Simulation summary

Task: estimate the HSE06 result for HgGaAlSiAs$_{4}$ [No. 7].
Answer: volume 23.4 Å³ per atom

Task: estimate the r2SCAN result for YIrH6 [F-43m].
Answer: bulk modulus 66 GPa

Q: What does G0W0 with spin-orbit coupling give for SrIn2AsP [P63mc]?
A: The calculated band gap is 0.75 eV.

Task: estimate the r2SCAN+D4 result for CuGaCl$_{4}$ [No. 112].
Answer: magnetic moment 0.00 μB per atom

Task: estimate the r2SCAN result for SrOs$_{2}$RhIrB$_{4}$(10$\bar{1}$) surface [No. 3].
Answer: work function 2.77 eV

Q: What does r2SCAN give for Ga$_{4}$GeSi$_{2}$As$_{6}$Se$_{3}$ [No. 5]?
A: The magnetic moment is 0.00 μB per atom.

Task: estimate the phonons at Γ and the response to a field (r2SCAN) result for GaGeSbO$_{6}$ [No. 102] (temperature: 300, bands: hse06, carriers: electrons, doping: 19).
Answer: static permittivity, as AMSET was given it 12.3 and polar phonon's effective energy 75 meV

Task: estimate the r2SCAN result for Ba$_{2}$SrAu$_{2}$Al$_{2}$O$_{5}$ [No. 24].
Answer: density 6.47 g/cm³, energy above competing phases 93 meV/atom and cohesive energy 5.39 eV/atom

Q: What does PBE0 give for Lu$_{2}$Zn$_{5}$Hf$_{5}$F$_{36}$ [No. 2]?
A: The formation energy is -3.53 eV per atom.

Q: What does r2SCAN+rVV10 give for SiCH3 [No. 147]?
A: The bulk modulus is 28 GPa.

Task: estimate the r2SCAN with independent particles and HSE06's gap result for Sc(C$_{2}$H$_{3}$O$_{3}$N$_{2}$)(OH)F [No. 4] (gap: HSE06, wavelength: 589, thickness: 500).
Answer: spread of the onset of absorption between polarisations 0.27 eV, absorption coefficient at 589 nm 0.00 per μm, limiting solar efficiency of a film 500 nm thick 0.0 %, electronic permittivity by independent particles 2.62 and Abbe number 47.9

Q: What does r2SCAN give for Cu$_{2}$MgTiO$_{4}$ [No. 10]?
A: The formation energy is -2.19 eV per atom.

Q: What does r2SCAN+rVV10 give for the (11-2) surface of (S4)(S6)(As4O6)2 [Cm]?
A: The surface energy is 0.16 J/m².

Task: estimate the r2SCAN result for Al$_{8}$Ti$_{3}$N$_{12}$ [No. 157].
Answer: density 3.55 g/cm³, energy above competing phases 134 meV/atom and cohesive energy 5.88 eV/atom

Q: What does r2SCAN+rVV10 give for Ga$_{2}$OF$_{4}$(1$\bar{1}$0) surface [No. 2]?
A: The surface energy is 0.93 J/m².

Task: estimate the r2SCAN+rVV10 result for K$_{2}$Cu$_{3}$Se$_{3}$(20$\bar{1}$) surface [No. 12].
Answer: surface energy 0.32 J/m²

Task: estimate the r2SCAN result for Cu11Zn6GeSe3S15 [P31m].
Answer: volume 18.7 Å³ per atom

Q: What does r2SCAN's bands fitted to HSE06's (with spin-orbit coupling) give for Au$_{6}$Sn$_{7}$Si$_{3}$P$_{12}$ [No. 5]?
A: The band gap of the bands used, in HSE06 with spin-orbit coupling is 0.40 eV.

Task: estimate the r2SCAN+rVV10 result for W3MoTe2Se6 [R3m].
Answer: formation energy -0.50 eV per atom

Q: What does at 0 K, r2SCAN+rVV10 give for BaSr$_{2}$CaSnSeS$_{4}$ [No. 1]?
A: The largest clamped Pockels coefficient r is 8.24 pm/V, the clamped n³r in the best direction is 113.2 pm/V and the largest clamped n³r over the permittivity along the field is 8.48 pm/V.

Q: What does r2SCAN+rVV10 give for KAu$_{3}$SnSi$_{2}$Te$_{6}$ [No. 149]?
A: The shear modulus is 12 GPa and the Young's modulus is 32 GPa.

Q: What does r2SCAN+rVV10 give for Ag$_{6}$Sn$_{3}$Ge$_{3}$Si$_{4}$P$_{12}$(10$\bar{1}$) surface [No. 8] (remark: may be polar)?
A: The surface energy is 1.06 J/m².

Q: What does r2SCAN give for ScZr$_{3}$Be$_{2}$B$_{6}$ [No. 191]?
A: The formation energy is -0.80 eV per atom.

Task: estimate the r2SCAN+rVV10 result for AsP [No. 160].
Answer: magnetic moment 0.00 μB per atom

Task: estimate the r2SCAN result for SnSe(11$\bar{2}$6) surface [No. 160].
Answer: surface energy 0.29 J/m²

Task: estimate the r2SCAN result for Pd6AuSb [Fm-3m].
Answer: formation energy -0.26 eV per atom

Q: What does r2SCAN give for Be2VN3 [Cmc21]?
A: The calculated least direct gap is 2.55 eV.

Q: What does Boltzmann equation in r2SCAN+rVV10 give for MgHgCd$_{2}$S$_{4}$ [No. 121]?
A: The share of the lattice thermal conductivity that is tunnelling between modes at 300 K by the Boltzmann equation in r2SCAN is 5.27 %, the ratio of the best direction's lattice thermal conductivity to the worst's at 300 K by the Boltzmann equation in r2SCAN is 1.28, the lattice thermal conductivity in its worst direction at 300 K by the Boltzmann equation in r2SCAN is 1.64 W/(m K), the mean width of the phonons, as a share of their frequency, at 300 K by the Boltzmann equation in r2SCAN is 1.91 % and the mean lattice thermal conductivity in r2SCAN with dispersion forces at 300 K is 2 W/(m K).

Task: estimate the r2SCAN result for LiTaWO$_{6}$ [No. 146].
Answer: magnetic moment 0.00 μB per atom

Q: What does time-dependent r2SCAN give for Al3BC [P63cm]?
A: The main peak of electron energy loss by TDDFT is 18.6 eV.

Q: What does r2SCAN+rVV10 give for PbYBiZrO$_{6}$ [No. 13]?
A: The volume is 15.1 Å³ per atom.

Task: estimate the Boltzmann equation in the hybrid HSE06, with Al's mass set to 69.7 result for Ga$_{4}$Al$_{3}$Ge$_{14}$P$_{7}$ [No. 25] (temperature: 300, mass of: Al, mass: 69.7).
Answer: share of the lattice thermal conductivity that is tunnelling between modes at 300 K by the Boltzmann equation in HSE06, with one element's mass changed 1.47 %, share of the heat-carrying phonons' scattering that is by four-phonon collisions at 300 K by the Boltzmann equation in HSE06, with one element's mass changed 7.7 %, free path beyond which half of the heat is carried at 300 K by the Boltzmann equation in HSE06, with one element's mass changed 410.3 nm, lattice thermal conductivity along a at 300 K by the Boltzmann equation in HSE06, with one element's mass changed 42.64 W/(m K), lattice thermal conductivity along b at 300 K by the Boltzmann equation in HSE06, with one element's mass changed 27.82 W/(m K) and lattice thermal conductivity along c at 300 K by the Boltzmann equation in HSE06, with one element's mass changed 34.22 W/(m K)